Simulation summary

Q: What does DFT (r2SCAN) give for ordered Mg0.75Zn0.25O in Pm-3m, #221 (under +2.25% shear between [001] and [110])?
A: The conduction-band effective mass is 0.30 m0.

Task: estimate the AM05+U result for ordered ZnSe0.4Te0.6 in I-4m2, #119.
Answer: conduction-band effective mass 0.12 m0

Task: estimate the DFT-PBE result for PtTiCa2O6 in C2/m, #12.
Answer: conduction-band effective mass 0.84 m0

Task: estimate the revPBE result for Au2LiLa3O6 in C2/m, #12.
Answer: conduction-band effective mass 2.01 m0

Q: What does SCAN give for Cr2MgO4 in Fd-3m, #227 (remark: not the ground state)?
A: The conduction-band effective mass is 1.03 m0.

Q: What does rSCAN give for ordered Sn0.0625Ge0.0625Si0.875 in P-4m2, #115?
A: The conduction-band effective mass is 0.27 m0.

Q: What does DFT (LDA) give for AlGa3In2N6 in Cm, #8 ((001) biaxial strain, ε = +1.5%)?
A: The conduction-band effective mass is 0.12 m0.

Q: What does r2SCAN+rVV10 give for CdLiP in F-43m, #216 (lattice parameters set to LiZnP values)?
A: The conduction-band effective mass is 0.33 m0.

Task: estimate the DFT (r2SCAN) result for In4YN5 in I4/m, #87.
Answer: conduction-band effective mass 0.13 m0

Q: What does rev-vdW-DF2 give for Sn7ZnO8 in Cm (-1% uniaxial strain along [100])?
A: The conduction-band effective mass is 0.47 m0.

Task: estimate the DFT-PBE result for ordered Ge1.5Si1.5N4 in Cc, #9.
Answer: conduction-band effective mass 0.38 m0

Q: What does DFT (LDA) give for a sheet of HfZrN2Br2 (+3% uniaxial strain in its plane, at right angles to a shortest lattice vector)?
A: The conduction-band effective mass is 0.62 m0.